- trigonal Ti₆Pb₂O in No. 164, point defect In_{Pb}, substituted fraction x = 1/6: r²SCAN substitution energy E_sub -0.34 eV